{"formula": "clean Ir(111)", "case": "surface Ir atom (bonded to 9 Ir, and to Zn of the adsorbate; level with the adsorbate-free surface's top heavy atom; one of 3 alike) beside reacted ZnEt2 (split into C2H5Zn (on Ir) and C2H5 (on Ir)), surface coverage 0.98 nm⁻²", "xc": "PBEsol ΔSCF on r2SCAN+rVV10 geometries", "remark": "its lab check passed, but had no case like this; other products may be lower", "Ir 4f7/2 core-level binding energy (CLBE, Fermi-level reference, aligned to one measured peak) [eV]": 60.34, "EB(Ir 4f7/2) − EB(substrate Ir 4f7/2) [eV]": -0.46}
{"formula": "c-indium sesquioxide", "case": "Si(In)–O(i) center, charge +2, spin 1/2, on the In site with 6 O at a mean 2.19 Å, about C1 symmetry, nucleus: Si with 6 O at 1.73 to 1.92 Å, part of the defect, 1.87 Å from the atom with the most spin", "xc": "HSE06 hybrid DFT", "remark": "the isotropic part lacks core polarization", "²⁹Si principal hyperfine coupling constant (smallest in magnitude) [MHz]": 12.4, "²⁹Si principal hyperfine coupling constant (intermediate in magnitude) [MHz]": 13.5, "silicon-29 hyperfine interaction along the principal axis of strongest coupling [MHz]": 13.6}
{"formula": "an isolated pair of neutral Ge and Hf atoms", "case": "lowest electronic state found, relative to the separate atoms", "xc": "scalar-relativistic LDA", "remark": "not checked against measurements; lacks spin-orbit coupling, which matters here", "two-body interaction energy at 1.6 Å separation [eV]": 8.875, "two-body interaction energy at 1.8 Å separation [eV]": 1.127, "two-body interaction energy at 2 Å separation [eV]": -2.353, "two-body interaction energy at 2.2 Å separation [eV]": -3.631}
{"formula": "amorphous Al2O3 with 7.2×10¹⁴ OH/cm²", "case": "reaction CHO2* + H2 → HCOOH + H* at a full inhibitor layer of HCOOH (bound by HCOOH + OH* → CHO2* + H2O; 4.5 per nm²), 1.11 nm² supercell", "xc": "r2SCAN+rVV10", "remark": "one patch of a glass that a learned potential made; the slab has a lower form", "ΔE_ZPE of the transition state with respect to the isolated reactants [eV]": 0.07}
{"formula": "monoclinic indium gallium zinc oxide", "sg": "No. 10", "case": "Sn(Ga)–O(i) center, Ga and Zn ordered in rows, charge 0, spin 1/2, about C1 symmetry, nucleus: In with 7 O at 2.17 to 2.38 Å, 2.38 Å from the atom with the most spin", "xc": "HSE06 hybrid DFT", "remark": "this charge is never the stable one; the isotropic part lacks core polarization", "isotropic part of the ¹¹⁵In hyperfine interaction [MHz]": -85.5, "¹¹⁵In anisotropic HF coupling A_aniso (A∥ = A_iso + 2A_aniso) [MHz]": -1.94}
{"formula": "hydroxylated m-HfO2(-111) surface (OH coverage: 2.3 nm⁻² terminal, 2.3 nm⁻² bridging)", "case": "band of the skeletal bend at W bonded to five F and two O (mixed with the skeletal bend at Hf bonded to F and six O; the 3rd highest in wavenumber of 3 such; one mode per cell) at the reacting site after the step O-H* + WF6 → O-WF5* + HF, cell area 1.3 nm²", "xc": "rev-vdW-DF2", "remark": "such values missed their lab check in r2SCAN+rVV10; the product may have lower forms; less sure, as it couples to atoms that were held", "harmonic vibrational wavenumber ν̃ [cm-1]": 307}
{"formula": "aqueous cleavage of the Si-O bond of Si(OH)-O at a corner of the cage Si4O6, whose other corners bear H (a cluster model of SiO2) by acid hydrolysis with H3O⁺", "case": "3 additional explicit water molecules, 1 M etchant, associative mechanism", "xc": "ωB97M-V/C-PCM//B3LYP-D4", "remark": "this method missed its lab check; probably too high, as the hydronium must stay beside the bond", "Gibbs free energy of activation ΔG‡ at 25 °C for the greatest climb from the reactants or any previously reached minimum [kJ mol⁻¹]": 74.6, "log₁₀(k_TST/s⁻¹) per bond (25 °C, [etchant] = 1 M)": -0.3}
{"formula": "B-Ta2O5", "sg": "C2/c", "case": "As on O's site, on the 8f site with 2 Ta neighbours at a mean 1.92 Å", "xc": "r2SCAN with HSE06 band edges", "remark": "the host's gap is unsure; this method missed its lab check", "E(−1/+3) - E_VBM [eV]": 3.58, "E_CBM - E(−1/+3) [eV]": 1.16}
{"formula": "monoclinic tetraboron carbide", "sg": "No. 8", "case": "P(i)", "xc": "r2SCAN meta-GGA", "remark": "this charge state isn't settled; may be far off, from a poor partition", "phosphorus Bader net charge at a total defect charge of +3 [e]": 1.71, "phosphorus Bader net charge at a total defect charge of +2 [e]": -0.23, "phosphorus Bader net charge at a total defect charge of 0 [e]": -1.03, "phosphorus Bader net charge at a total defect charge of -1 [e]": -1.07, "phosphorus Bader net charge at a total defect charge of -3 [e]": -0.75}
{"formula": "vapor-phase GeH2 insertion into a bond of GeH4 producing GeH3GeH3", "xc": "PW6B95-D3(BJ)//ωB97X-D3(BJ)", "remark": "the same calculation in ωB97M-V missed its lab check on activation energies; part of the path wasn't followed, so the barrier may be higher", "singlet TS enthalpy at 298 K with respect to the isolated reactants [kJ mol⁻¹]": -39.9}
{"formula": "diamond-cubic germanium", "case": "Ga(Ge)–v(Ge) center, total magnetization (μB): 1 for q = -2, 0 for q = -3", "xc": "HISS", "remark": "such values missed their lab check", "PL FWHM (0 K, hole capture, initial charge -3) [eV]": 0.06}
{"formula": "L12 PdCu3", "sg": "No. 221", "case": "cell and coordinates from the r²SCAN meta-GGA", "xc": "PBEsol + Boltzmann transport with a constant mean free path", "remark": "the same calculation in r2SCAN missed its lab check", "single-band carrier concentration at 295 K from the absolute value of the mean RH [×10²² cm⁻³]": 19.2, "295 K Hall mobility per nm of MFP [cm2/V·s]": 0.399}
{"formula": "indium zinc oxide (amorphous, 1 In per 1 Zn)", "case": "metal with a share of the trapped electrons at an O vacancy (charge 0)", "xc": "LAK on r2SCAN geometries", "remark": "such values missed their lab check, which had only other elements; a learned potential made the glass; some sites may ionize in a larger cell; some sites aren't minima in HSE06; some sites include a lasting rearrangement of the glass", "mean abs(C_Q) of ¹¹⁵In over 15 sites where the atom is In [MHz]": 240, "smallest absolute ¹¹⁵In quadrupole coupling constant C_Q among 15 sites where the atom is In [MHz]": 113, "upper end of the range of ¹¹⁵In C_Q magnitudes at 15 indium sites [MHz]": 337, "standard deviation (1σ) of the magnitude of the ¹¹⁵In quadrupolar coupling constant C_Q over 15 In sites [MHz]": 58, "average absolute ¹¹⁵In quadrupole coupling constant C_Q for the 5 sites where In is bonded to 3 O [MHz]": 292, "average absolute ¹¹⁵In quadrupole coupling constant C_Q for the 6 sites where In is bonded to 4 O [MHz]": 233}
{"formula": "CH4 adsorbed at the hydroxylated (111) facet of bixbyite-structured Y2O3 bearing 3.1 bridging OH groups per nm²", "case": "intact molecule, surface coverage 0.52 nm^-2", "xc": "r2SCAN+rVV10", "surface deformation energy [eV]": 0.00, "deformation energy of the adsorbate [eV]": 0.00, "interaction energy between the distorted adsorbate and distorted surface [eV]": -0.31, "nonlocal vdW term of the adsorption energy [eV]": -0.14, "change in vibrational zero-point energy (ZPE) due to adsorption [eV]": 0.04, "highest normal-mode wavenumber of the adsorbate in the harmonic approximation [cm-1]": 3141}
{"formula": "gas-phase dissociative electron attachment e⁻ + MoO2(acac)2 → MoO(acac)2 + O⁻", "case": "acac: acetylacetonato", "xc": "B2GP-PLYP-D3(BJ)//ωB97X-D3(BJ)", "remark": "not checked against measurements", "thermochemical reaction threshold ΔE(0 K) [eV]": 4.36}
{"formula": "vapor-phase elimination of atomic O from IrO2I to give IrOI", "xc": "ωB97M-V//ωB97X-D3(BJ)", "remark": "not checked against measurements; unsure, as CCSD(T) disagrees; includes a large, rough spin-orbit shift; a ground state's spin is unsure; spin-contaminated", "dissociation energy at 0 K [eV]": 4.94}
{"formula": "nitrided SiO2 on the polar faces of 4H-SiC", "case": "C atom (bonded to 4 Si at 1.74 to 1.85 Å; 2.2 Å from the defect's centre; 1.8 Å into the 4H-SiC from the interface at the Si face (0001) of 4H-SiC) at a C dangling bond (backed by three Si, a C adatom over a second-layer C) (charge 0; spin moment 1 μB; 0.4 Å into the amorphous SiO2 from the interface at the Si face (0001) of 4H-SiC) in a stack", "xc": "r2SCAN ΔSCF on HSE06 geometries", "remark": "atoms' shifts narrowly missed their lab check; one small model of the interface; the mean of any spin-split line", "C 1s CLS vs. the mean BE inside defect-free 4H-SiC [eV]": -1.03}
{"formula": "Σ27 (552)[1-10] symmetric tilt grain boundary in bcc Fe", "xc": "r2SCAN meta-GGA", "remark": "r2SCAN probably overstates its magnetism", "radius of the largest interstitial hole, to the nearest nucleus [Å]": 1.92}
{"formula": "a Si vacancy near the interface of HfO2 on Si(001)", "case": "1.7 Å into the Si from interface 1, the upper (001) face of Si against HfO2, at a site bonded to 4 Si", "xc": "HISS", "remark": "one site in one model; the carrier is trapped on other atoms nearby; not converged with the cell's size; the same calculation in HSE06 missed its lab check", "Hubbard U of the defect level, U_eff, with q = -1 as the middle charge state [eV]": 0.66}
{"formula": "gas-phase conversion of SnCl2 to Sn(NH2NH)Cl via protonolysis by N2H4 with release of HCl", "xc": "r2SCAN-D4//ωB97X-D3(BJ)", "reaction enthalpy ΔHr (298 K) [kJ mol⁻¹]": 71.7}
{"formula": "reaction Rh(CO)(NH3)(g) → Rh(CO)(g) + NH3(g)", "xc": "B2GP-PLYP-D3(BJ)//ωB97X-D3(BJ)", "remark": "not checked against measurements", "dissociation energy at 0 K [eV]": 1.44}
{"formula": "reactant-side complex (gas-phase silylation, Ni(CH2CHCH2)2 + Si2H6 → Ni(CH2CHCH2)(SiH3) + SiH3CH2CHCH2)", "case": "in the singlet electronic state", "xc": "ωB97M-V//ωB97X-D3(BJ)", "remark": "not checked against measurements", "ΔH_298 with respect to the isolated reactants [kJ mol⁻¹]": -12.2}
{"formula": "clean (110) surface of RuAl", "case": "N atom (bonded to 2 C and Hf) of intact adsorbed HfCp(NMe2)3, surface coverage 1.00 nm⁻²", "xc": "r2SCAN ΔSCF on r2SCAN+rVV10 geometries", "remark": "its lab check passed, but had no case like this; partly dissociated, with a bond stretched by over 18%; at best metastable, as a reacted form is lower; the hole is probably overscreened in this small cell; a charge-transfer final state, so the main line may lie higher", "N 1s core-level binding energy (CLBE, Fermi-level reference, aligned to one measured peak) [eV]": 397.85}
{"formula": "breakdown of CHNH already adsorbed on molybdenum (111) into CH* and NH*", "xc": "rev-vdW-DF2", "length of the breaking C-N bond in the transition state [Å]": 1.90, "ν‡ (magnitude of the imaginary frequency, fixed slab) [cm-1]": 483, "net Bader charge of the adsorbate at the transition state [e]": -1.53, "ZPE correction to Ea,fwd [eV]": -0.06}
{"formula": "indium gallium oxide (amorphous, 1 In per 5 Ga)", "case": "Ga atom (bonded to 4 O at 1.84 to 1.87 Å), pristine, quenched model 2", "xc": "LAK on r2SCAN geometries", "remark": "such values missed their lab check; a learned potential made the glass", "C_Q (e²qQ/h) of ⁷¹Ga [MHz]": -5.9}
{"formula": "cubic elemental ruthenium", "sg": "No. 225", "case": "substitutional Nb on the Ru site at the (111) intrinsic stacking fault", "xc": "r2SCAN (VASP)", "V_rel (far from the fault) [Å3]": 4.4}
{"formula": "gaseous AsN", "case": "name: arsenic mononitride", "xc": "binary-encounter-Bethe (BEB) theory on Hartree-Fock orbitals with an ωB97M-V threshold", "remark": "not checked against measurements", "total electron ionization cross section at 12 eV [Å²]": 0.167, "total electron ionization cross section at 15 eV [Å²]": 1.02, "total electron ionization cross section at 20 eV [Å²]": 2.28, "total electron ionization cross section at 30 eV [Å²]": 3.91, "total electron ionization cross section at 50 eV [Å²]": 5.10, "total electron ionization cross section at 70 eV [Å²]": 5.26}
{"formula": "tetragonal moly disilicide", "sg": "No. 139", "case": "free-standing (101) slab, 2.96 nm thick,, 30-atomic-layer slab, both surfaces Si-terminated, unrelaxed spacing of 0.99 Å to the subsurface Mo layer, T = 300 K, transport along [1-1-1]", "xc": "PBEsol + non-self-consistent spin-orbit coupling on rescaled r2SCAN geometries", "remark": "not checked against measurements", "width-normalized ballistic conductance [G₀/nm]": 8.71, "ballistic conductance per unit area [×10¹⁵ S/m²]": 0.228, "(G_bal/A)/(G_bal/A)_bulk": 1.47, "relative conductivity σ/σ_bulk (constant-τ approximation, same τ for both)": 0.808}
{"formula": "isolated neutral Al–Zr atom pair", "case": "collision treated classically, repulsive wall only, lowest state found, as a function of relative translational energy", "xc": "scalar-relativistic PBE0", "remark": "not checked against measurements", "σMT(E = 100 eV) [Å²]": 3.83, "σMT(E = 300 eV) [Å²]": 2.17, "σMT(E = 1000 eV) [Å²]": 1.04, "σMT(E = 3000 eV) [Å²]": 0.487}
{"formula": "the aqueous cleavage of the Si-Si bond of Si(SiH3)2(OH)-SiH3 (a cluster model of silicon) by HF2⁻", "case": "1 further explicit water, etchant at 1 mol/L, associative path", "xc": "LC-ωPBE-D3(BJ)/SMD//B3LYP-D4", "remark": "this method missed its lab check; with so few waters the separated reactants lie too high, so the etchant seems too reactive", "ΔG of the reactant complex vs. separated reactants (25 °C) [kJ mol⁻¹]": 19.7, "Gibbs energy of activation Δ‡G for TS1 measured from the isolated reactants (formation of the Si-F bond, 25 °C) [kJ mol⁻¹]": 61.5, "free-energy difference at 25 °C (first intermediate, an adduct, minus separated reactants) [kJ mol⁻¹]": 40.0, "ΔG(IM2) relative to isolated reactants (bond cleaved, new group on central atom, T = 25 °C) [kJ mol⁻¹]": 84.0, "G_rel of the product complex (25 °C, reference: infinitely separated reactants) [kJ mol⁻¹]": -77.0}
{"formula": "reaction of the HF2⁻ anion with GeF3–SiH3 (model compound for SiGe) that cleaves the Ge–Si linkage in water", "case": "3 additional explicit water molecules, 1 M etchant, associative mechanism", "xc": "ωB97M-V/C-PCM//B3LYP-D4", "remark": "this method missed its lab check; the change with temperature is unreliable; ωB97M-V's barriers for Ge and SiGe are far above those from measured etch rates", "log₁₀(k_TST/s⁻¹) per bond (80 °C, [etchant] = 1 M)": -8.0}
{"formula": "HfCl3⁻ formation through loss of neutral NCO in DEA to gaseous HfCl3(NCO)", "xc": "r2SCAN-D4//ωB97X-D3(BJ)", "remark": "not checked against measurements", "thermochemical reaction threshold ΔE(0 K) [eV]": 4.26}